Computed values

| crystal | symmetry | system | functional | result |
|---|---|---|---|---|
| GaN | - | (V_N + Ge_Ga) complex, defect charge +1, electron spin 1/2, point symmetry close to C_3v | PBEsol on HSE06 geometries | sum of Ga atomic spin populations 0.32 electrons; sum of Ge atomic spin populations 0.28 electrons; sum of N atomic spin populations 0.40 electrons |
| β-Ga2O3 | C2/m, monoclinic | (V_Ga + In_Ga) complex, net charge -2, spin state S = 1/2, lattice sites: Ga (4 × O, d_avg = 1.84 Å) and Ga (6 × O, d_avg = 2.00 Å), symmetry ~Cs | DD-PBE0 on HSE06 geometries | sum of Ga atomic spin populations -0.02 electrons; sum of In atomic spin populations 0.00 electrons; sum of O atomic spin populations 1.02 electrons |